DFT results

We ran rev-vdW-DF2 on Co(iPr-dad) adsorbed on Co/Si-terminated CoSi2(110) (iPr-dad: 1,4-diisopropyl-1,4-diazabutadiene) and found that its max. C-N bond length (adsorbate) is 1.50 Å.
When Cu(dmap)2 adsorbed on Al-terminated θ-CuAl2(001) precovered with 3.8 CH3 per nm² (1.83 nm² cell, dmap: 1-dimethylamino-2-propoxide) is calculated with rev-vdW-DF2 (remark: the surface itself rearranges; the layer rearranges into a higher form than its reference, and a lower one may exist; the search may have missed a lower arrangement of the layer), the max. C-N bond length (adsorbate) is 1.49 Å and the Cu-N bond length of the adsorbed species is 2.06 Å.
When adsorbed Co(CH₃N(CH₃)CH₂CHN(CH₃)CH₃)Cl₂ on the aluminum/cobalt-terminated (110) surface of CoAl is calculated with rev-vdW-DF2 (remark: some starts fell apart, so it may be short-lived), the max. C-N bond length (adsorbate) is 1.48 Å, the Co-C bond length of the adsorbed species is 1.92 Å, the d_C–C of the adsorbed species is 1.51 Å and the max. Co-Cl bond length (adsorbate) is 2.45 Å.
When SiClN(C(CH3)(NCH(CH3)2))(CH(CH3)2) adsorbed on Co/Si-terminated CoSi(100) is calculated with rev-vdW-DF2, the max. C-N bond length (adsorbate) is 1.49 Å, the N-Si bond length of the adsorbed species is 1.82 Å and the Si-Cl bond length of the adsorbed species is 2.24 Å.
We ran rev-vdW-DF2 on Ni(dmap) adsorbed on Ni(111) (dmap: 1-dimethylamino-2-propoxide) and found that its max. C-N bond length (adsorbate) is 1.49 Å.
We ran rev-vdW-DF2 on Al(iPr-amd)(CH3) adsorbed on Al/Ni-terminated NiAl(110) (iPr-amd: N,N'-diisopropylacetamidinate) and found that its max. C-N bond length (adsorbate) is 1.50 Å.
When W(CH3C(CH2)(CH3)N)((CH3)3CN) adsorbed on Si-terminated tetragonal WSi2(112) is calculated with rev-vdW-DF2, the max. C-N bond length (adsorbate) is 1.49 Å.
We ran rev-vdW-DF2 on Ta((CH3)3CN)(N(CH3)2) adsorbed on Si-terminated TaSi2(10-12) and found that its max. C-N bond length (adsorbate) is 1.52 Å.